{"formula": "insertion SiH3N(CH3)2(g) + SiCl2(g) → CH3N(CH3)SiH2SiHCl2(g)", "xc": "transition-state theory with Eckart tunneling on ωB97M-V//ωB97X-D3(BJ)", "remark": "this method missed its lab check on rates; may be far slower at low pressure", "log10 of the reaction probability per collision (100 °C, high-pressure limit)": -11.6, "log10 of the reaction probability per collision (200 °C, high-pressure limit)": -10.4, "log10 of the reaction probability per collision (300 °C, high-pressure limit)": -9.6, "log10 of the reaction probability per collision (400 °C, high-pressure limit)": -9.1}
{"formula": "clean (100)-oriented TiN surface", "case": "reaction [C5H7O2]* + Ru(C6H6)(chd) → [C5H7O2]Ru(C6H6)* + chd (Ru(C6H6)(chd) = (benzene)(1,3-cyclohexadiene)ruthenium) at a full inhibitor layer of acetylacetone (enol) (bound by Hacac → C5H7O2* + ½ H2; 3.4 per nm²), surface cell area 1.78 nm², p = 10 Pa", "xc": "transition-state theory on rev-vdW-DF2//r2SCAN+rVV10", "remark": "not checked against measurements; from a constrained structure, not a true saddle; with estimated vibrations", "log10 of the reaction probability per collision (250 °C)": -53.6}
{"formula": "gas-phase protolysis Ir(acac)(CO)2 + HCl → IrCl(CO)2 + Hacac", "case": "Hacac: acetylacetone (enol), acac: acetylacetonate", "xc": "transition-state theory with Eckart tunneling on ωB97M-V//ωB97X-D3(BJ)", "remark": "this method missed its lab check on rates", "log10 of the reaction probability per collision (100 °C, high-pressure limit)": -13.6, "log10 of the reaction probability per collision (200 °C, high-pressure limit)": -11.5, "log10 of the reaction probability per collision (300 °C, high-pressure limit)": -10.2, "log10 of the reaction probability per collision (400 °C, high-pressure limit)": -9.2}
{"formula": "Cu2O(100) with a bridging OH density of 5.6 nm⁻², as a model of the native oxide on Cu", "case": "reaction O-H* + TiCl4 → O-TiCl3* + HCl, surface cell area 1.43 nm², p = 10 Pa", "xc": "transition-state theory on rev-vdW-DF2//r2SCAN+rVV10", "remark": "this method missed its lab check on sticking probabilities; with estimated vibrations", "log10 of the reaction probability per collision (250 °C)": -0.6}
{"formula": "amorphous SiO2 with 4.1 OH/nm²", "case": "reaction O-H* + Ru(EtCp)(NC4H4) → O-Ru(EtCp)* + pyrrole (Ru(EtCp)(NC4H4) = (ethylcyclopentadienyl)(pyrrolyl)ruthenium) at a full inhibitor layer of bis(dimethylamino)dimethylsilane (bound by SiMe2(NMe2)2 + H* → SiC4H12N* + C2H7N; 2.1 per nm²), surface cell area 1.45 nm², p = 10 Pa", "xc": "transition-state theory on rev-vdW-DF2//r2SCAN+rVV10", "remark": "not checked against measurements; no saddle was found; one patch of a glass that a learned potential made; the products lie above the transition state; the slab has a lower form; with estimated vibrations", "log10 of the reaction probability per collision (250 °C)": -13.4}
{"formula": "bare Ru(0001)", "case": "reaction [C2H5O]* + MoCl5 → Cl* + [C2H5O]MoCl4 at a full inhibitor layer of ethanol (bound by EtOH → C2H5O* + ½ H2; 5.7 per nm²), 1.57 nm² cell, gas at 10 Pa", "xc": "transition-state theory on r2SCAN+rVV10", "remark": "not checked against measurements; a lower path may exist; from a constrained structure, not a true saddle; the products lie above the transition state; the top may be a constrained point on the way into the layer; with estimated vibrations", "log10 of the reaction probability per collision (400 °C)": 0.0}
{"formula": "clean (110) surface of molybdenum", "case": "reaction MoCl5 → MoCl4* + Cl* at a full inhibitor layer of ethanol (bound by EtOH → C2H5O* + ½ H2; 5.9 per nm²), surface cell area 1.54 nm², p = 10 Pa", "xc": "transition-state theory on r2SCAN+rVV10", "remark": "not checked against measurements; an upper limit; the inhibitors move aside, over an unknown barrier; with estimated vibrations", "log10 of the reaction probability per collision (400 °C)": 0.0}
{"formula": "the gas-phase oxidative addition RhCl3 + SiH4 → RhH(SiH3)Cl3", "xc": "transition-state theory with Eckart tunneling on ωB97M-V//ωB97X-D3(BJ)", "remark": "this method missed its lab check on rates; a ground state's spin is unsure; overstated, as the saddle lies below the reactants; may be far slower at low pressure", "log10 of the reaction probability per collision (100 °C, high-pressure limit)": 0.0, "log10 of the reaction probability per collision (200 °C, high-pressure limit)": -0.3, "log10 of the reaction probability per collision (300 °C, high-pressure limit)": -0.8, "log10 of the reaction probability per collision (400 °C, high-pressure limit)": -1.3}
{"formula": "gas-phase reaction TiCl4 + H2O2 → Ti(OOH)Cl3 + HCl", "xc": "transition-state theory with Eckart tunneling on ωB97M-V//ωB97X-D3(BJ)", "remark": "this method missed its lab check on rates", "log10 of the reaction probability per collision (100 °C, high-pressure limit)": -8.9, "log10 of the reaction probability per collision (200 °C, high-pressure limit)": -8.1, "log10 of the reaction probability per collision (300 °C, high-pressure limit)": -7.5, "log10 of the reaction probability per collision (400 °C, high-pressure limit)": -7.1}
{"formula": "OH-covered wurtzite CoO(0001) (5.7 bridging OH/nm²) as a model for the native oxide on Co", "case": "reaction O-H* + HfCl4 → O-HfCl3* + HCl, surface cell area 1.40 nm², p = 10 Pa", "xc": "transition-state theory on HSE06-D3(BJ)//r2SCAN+rVV10", "remark": "r2SCAN+rVV10 missed its lab check on sticking probabilities; other bonds change too; the products lie above the transition state; the saddle covers only an earlier part of the step; the saddle covers only part of the step; with estimated vibrations", "log10 of the reaction probability per collision (250 °C)": 0.0}
{"formula": "amorphous TiO2 with 4.1 OH/nm²", "case": "reaction O-H* + Hf(OiPr)4 → O-Hf(OiPr)3* + iPrOH (Hf(OiPr)4 = tetraisopropoxohafnium), surface cell area 1.46 nm², p = 10 Pa", "xc": "transition-state theory on rev-vdW-DF2//r2SCAN+rVV10", "remark": "this method missed its lab check on sticking probabilities; no saddle was found; one patch of a glass that a learned potential made; the path is probably at a poor site", "log10 of the reaction probability per collision (250 °C)": 0.0}
{"formula": "the gas-phase reaction WCl5 + SiH(OSiH3)3 → WHCl4 + SiCl(OSiH3)3", "case": "second reactant: a molecular model of a hydride; surface modeled: silica", "xc": "transition-state theory with Eckart tunneling on ωB97M-V//ωB97X-D3(BJ)", "remark": "not checked against measurements; strong spin-orbit coupling is left out", "log10 of the reaction probability per collision (100 °C, high-pressure limit)": -12.0, "log10 of the reaction probability per collision (200 °C, high-pressure limit)": -10.8, "log10 of the reaction probability per collision (300 °C, high-pressure limit)": -10.0, "log10 of the reaction probability per collision (400 °C, high-pressure limit)": -9.4}
{"formula": "WCl6 + AlH(CH3)2 → WHCl5 + Al(CH3)2Cl (gas-phase ligand exchange)", "xc": "transition-state theory with Eckart tunneling on ωB97M-V//ωB97X-D3(BJ)", "remark": "not checked against measurements", "log10 of the reaction probability per collision (100 °C, high-pressure limit)": -6.6, "log10 of the reaction probability per collision (200 °C, high-pressure limit)": -6.1, "log10 of the reaction probability per collision (300 °C, high-pressure limit)": -5.8, "log10 of the reaction probability per collision (400 °C, high-pressure limit)": -5.6}
{"formula": "the gas-phase reaction HN(CH3)2 + cyclo[OSiH2OSiH2OSiH2OSiH2] → CH3N(CH3)SiH2OSiH2OSiH2OSiH2OH", "case": "second reactant: a molecular model of a siloxane ring of four Si; surface modeled: silica", "xc": "transition-state theory with Eckart tunneling on ωB97M-V//ωB97X-D3(BJ)", "remark": "not checked against measurements", "log10 of the reaction probability per collision (100 °C, high-pressure limit)": -18.3, "log10 of the reaction probability per collision (200 °C, high-pressure limit)": -15.7, "log10 of the reaction probability per collision (300 °C, high-pressure limit)": -13.9, "log10 of the reaction probability per collision (400 °C, high-pressure limit)": -12.7}
{"formula": "gas-phase reaction Hf(CH3O)3Cp + HOSiH2OSiH2OH → Hf(OSiH2OSiH2OH)(CH3O)3 + CpH", "case": "path: direct proton transfer from the second OH; second reactant: a molecular model of a pair of neighbouring silanols; surface modeled: silica", "xc": "transition-state theory with Eckart tunneling on ωB97M-V//ωB97X-D3(BJ)", "remark": "not checked against measurements", "log10 of the reaction probability per collision (100 °C, high-pressure limit)": -7.5, "log10 of the reaction probability per collision (200 °C, high-pressure limit)": -7.7, "log10 of the reaction probability per collision (300 °C, high-pressure limit)": -7.7, "log10 of the reaction probability per collision (400 °C, high-pressure limit)": -7.8}
{"formula": "gas-phase reaction HfCpCl3 + SiH3OH → Hf(OSiH3)CpCl2 + HCl", "case": "second reactant: a molecular model of a lone silanol, in its smallest model; surface modeled: silica", "xc": "transition-state theory with Eckart tunneling on ωB97M-V//ωB97X-D3(BJ)", "remark": "not checked against measurements", "log10 of the reaction probability per collision (100 °C, high-pressure limit)": -7.5, "log10 of the reaction probability per collision (200 °C, high-pressure limit)": -7.2, "log10 of the reaction probability per collision (300 °C, high-pressure limit)": -7.0, "log10 of the reaction probability per collision (400 °C, high-pressure limit)": -6.9}
{"formula": "amorphous Al2O3 with 7.2 OH per nm²", "case": "reaction [C4H10O3P]* + Mo(PhEt)2 → [C4H10O3P]Mo(PhEt)* + PhEt (Mo(PhEt)2 = bis(ethylbenzene)molybdenum) at a full inhibitor layer of butylphosphonic acid (bound by BuPO3H2 + OH* → PC4H10O3* + H2O; 5.4 per nm²), 1.11 nm² cell, gas at 10 Pa", "xc": "transition-state theory on rev-vdW-DF2//r2SCAN+rVV10", "remark": "not checked against measurements; from a constrained structure, not a true saddle; one patch of a glass that a learned potential made; the constraint may raise the top; the reference layer relaxed to a lower form; the slab has a lower form; with estimated vibrations", "log10 of the reaction probability per collision (250 °C)": -39.8}
{"formula": "abstraction SiH4(g) + H(g) → SiH3(g) + H2(g)", "xc": "transition-state theory with Eckart tunneling on ωB97M-V//ωB97X-D3(BJ)", "log10 of the reaction probability per collision (100 °C, high-pressure limit)": -3.4, "log10 of the reaction probability per collision (200 °C, high-pressure limit)": -3.0, "log10 of the reaction probability per collision (300 °C, high-pressure limit)": -2.7, "log10 of the reaction probability per collision (400 °C, high-pressure limit)": -2.4}
{"formula": "clean (0001) surface of cobalt", "case": "reaction C4H9S* + H2O → BuSH + OH* at a full inhibitor layer of butanethiol (bound by BuSH → C4H9S* + ½ H2; 6.1 per nm²), surface cell area 1.47 nm², p = 10 Pa", "xc": "transition-state theory on rev-vdW-DF2//r2SCAN+rVV10", "remark": "r2SCAN+rVV10 missed its lab check on layers' densities and losses; a higher saddle may lie on the way", "log10 of the reaction probability per collision (250 °C)": -18.5}
{"formula": "VOCl3 + Si2H6 → VH(O)Cl2 + SiH3SiH2Cl (gas-phase ligand exchange)", "xc": "transition-state theory with Eckart tunneling on ωB97M-V//ωB97X-D3(BJ)", "remark": "not checked against measurements", "log10 of the reaction probability per collision (100 °C, high-pressure limit)": -18.7, "log10 of the reaction probability per collision (200 °C, high-pressure limit)": -15.8, "log10 of the reaction probability per collision (300 °C, high-pressure limit)": -14.0, "log10 of the reaction probability per collision (400 °C, high-pressure limit)": -12.6}
{"formula": "amorphous Ta2O5 with 4.7 OH per nm²", "case": "reaction O-H* + Ru(EtCp)2 → O-Ru(EtCp)* + EtCpH (Ru(EtCp)2 = bis(ethylcyclopentadienyl)ruthenium) at a full inhibitor layer of acetylacetone (enol) (bound by Hacac + OH* → C5H7O2* + H2O; 3.1 per nm²), 1.27 nm² cell, gas at 10 Pa", "xc": "transition-state theory on ωB97M-V//r2SCAN+rVV10", "remark": "not checked against measurements; no saddle was found; one patch of a glass that a learned potential made; the products lie above the transition state; the slab has a lower form; with estimated vibrations", "log10 of the reaction probability per collision (250 °C)": -17.7}
{"formula": "clean (110) surface of tungsten", "case": "reaction SiH2I2 → SiH2I* + I* at a full inhibitor layer of aniline (bound by aniline → C6H6N* + ½ H2; 2.0 per nm²), surface cell area 1.48 nm², p = 10 Pa", "xc": "transition-state theory on optB88-vdW//r2SCAN+rVV10", "remark": "not checked against measurements; an upper limit; with estimated vibrations", "log10 of the reaction probability per collision (400 °C)": 0.0}
{"formula": "gas-phase reaction Hf(CH3)2Cp2 + SiF(OSiH3)3 → Hf(CH3)Cp2F + Si(CH3)(OSiH3)3", "case": "second reactant: a molecular model of a fluoride; surface modeled: silica", "xc": "transition-state theory with Eckart tunneling on ωB97M-V//ωB97X-D3(BJ)", "remark": "not checked against measurements", "log10 of the reaction probability per collision (100 °C, high-pressure limit)": -18.8, "log10 of the reaction probability per collision (200 °C, high-pressure limit)": -16.5, "log10 of the reaction probability per collision (300 °C, high-pressure limit)": -15.0, "log10 of the reaction probability per collision (400 °C, high-pressure limit)": -13.9}
{"formula": "gas-phase reaction SiH4 + HCl → SiH3Cl + H2", "xc": "transition-state theory with Eckart tunneling on ωB97M-V//ωB97X-D3(BJ)", "remark": "this method missed its lab check on rates", "log10 of the reaction probability per collision (100 °C, high-pressure limit)": -24.5, "log10 of the reaction probability per collision (200 °C, high-pressure limit)": -19.9, "log10 of the reaction probability per collision (300 °C, high-pressure limit)": -16.9, "log10 of the reaction probability per collision (400 °C, high-pressure limit)": -14.7}